With HSE06 hybrid DFT, we obtain for TeI2 (Pbca) a theoretical least direct gap of 1.87 eV.